{"compound": "Cs2ZrPAs", "space_group": "No. 71", "system": "(0 1 0) surface plane, 10.7 Å film", "method": "RPBE", "N(E) within ~0.2 eV of EF [states/eV per atom]": 0.908}
{"compound": "PtNiGe", "space_group": "No. 59", "system": "(1 0 0) surface plane, 7.0 Å film", "method": "r²SCAN", "N(E) within ~0.2 eV of EF [states/eV per atom]": 0.656}
{"compound": "AgCuSn", "space_group": "I4/mmm", "system": "(100) surface, 4.1 Å film", "method": "r²SCAN", "N(E) within ~0.2 eV of EF [states/eV per atom]": 0.482}
{"compound": "Nb2MoN3", "space_group": "No. 63", "system": "(1 0 0) surface plane, 13.1 Å film", "method": "r2SCAN+D3(BJ)-ATM", "N(E) within ~0.2 eV of EF [states/eV per atom]": 0.429}
{"compound": "IrPd3", "space_group": "No. 164", "system": "(10-10) surface plane, 4.7 Å film", "method": "rVV10", "N(E) within ~0.2 eV of EF [states/eV per atom]": 1.385}
{"compound": "β-SrSi2", "space_group": "I41/amd", "system": "(110) surface, 7.8 Å film", "method": "PBEsol+D3", "N(E) within ~0.2 eV of EF [states/eV per atom]": 0.469}
{"compound": "NiSi2", "space_group": "I4/mcm", "method": "PBE", "N(E) within ~0.2 eV of EF [states/eV per atom]": 0.302}
{"compound": "NaO2", "system": "(010) film, about 8 Å thick, with S for the outermost O", "method": "PBEsol", "remark": "doubtful", "N(E) within ~0.2 eV of EF [states/eV per atom]": 0.640}